Simulation summary

Calculations on a nanosheet of Mo<sub>2</sub>Te<sub>3</sub>S (space group Cm, #8) (1 layer) with rVV10 yield a cleavage energy of 0.4 J/m².

Calculations on a slab model of the (0001) surface of WSi<sub>2</sub> (about 9 Å thick) with RPBE yield a work function of 4.1 eV.

With DFT (PBEsol), we obtain for HfWO<sub>4</sub> (space group P-1, #2) a density of states within about 0.4 eV of the Fermi level of 0.464 states/eV per atom.

Calculations on HfZr<sub>3</sub>O<sub>8</sub> (space group I-42m, #121) with HSEsol yield a calculated band gap of 5.8 eV.

With PET-MAD-S 1.6 (machine-learned potential), we obtain for the (001) surface of rock-salt NaF (space group Fm-3m) (11.3 Å film) a surface energy of 0.4 J/m².

With DFT-LDA, we obtain for a K<sub>2</sub>PtC<sub>2</sub>(11-20) slab (space group P-3m1, #164) (10.2 Å film) a calculated band gap of 0.7 eV.

Experiment gives SiO2 (quartz, P3121) a mean surface energy of 0.78 J/m² (powder). With rigid-ion Morse (force field), we obtain for the (0001) surface of α-quartz SiO2 (space group P3221) (5.4 Å film) a surface energy of 2.7 J/m².

With DFT (PBE), we obtain for the (100) surface of SnSiO4 (space group P-421m) (6.7 Å film) an ionization energy of 7.5 eV.

Calculations on the (11-20) surface of La2AgCuSi2 (space group P-6m2) (6.4 Å film) with RPBE yield a work function of 3.1 eV.

With DFT (PBEsol), we obtain for Cd<sub>3</sub>Zn<sub>3</sub>S<sub>4</sub>Se<sub>2</sub> (space group P3m1, #156) a lattice constant a of 4.002 Å and a lattice constant c of 19.89 Å.

Calculations on a NiAg(10-10) slab (space group R-3m, #166) (5.4 Å film) with DFT (PBEsol) yield a mean distance to the nearest neighbour of 2.481 Å, a distance between the film's outermost nuclei of 4.805 Å and a shortest distance between two atoms of 2.334 Å.

Calculations on the (010) surface of Ga3AlN4 (space group Cm) (4.8 Å film) with SevenNet-l3i5+D3(BJ) (machine-learned potential) yield a surface energy of 2.2 J/m².